Calculated properties

[r2SCAN on HSE06 geometries] HfZrO4 (Pc), Al on Hf's site next to F on O's site, polar orthorhombic phase, Hf and Zr in alternate (001) planes, charge +1, spin 1/2, on the O site with 2 Hf and 1 Zr at a mean 2.11 Å, about C1 symmetry, nucleus: O with 2 Hf at 2.01 to 2.20 Å and 1 Zr at 2.16 Å, 2.72 Å from the atom with the most spin (remark: a lower, rearranged state exists): ¹⁷O quadrupole coupling constant = 1.57 MHz, integrated spin magnetization in the atom's Voronoi volume = 0.042 electrons
[DFT (PBEsol)] Al5 cluster adsorbed on clean RuO₂(110), most stable three-dimensional or standing geometry (remark: the slab's magnetism may be an artefact): min. d(Al–Al), intracluster = 2.47 Å, nearest-neighbour distance to surface O = 1.76 Å, ms of the cluster (Hirshfeld, net) = 0.0 μ_B, adhesion energy relative to the free cluster frozen in its supported geometry (positive = bound) = 14.32 eV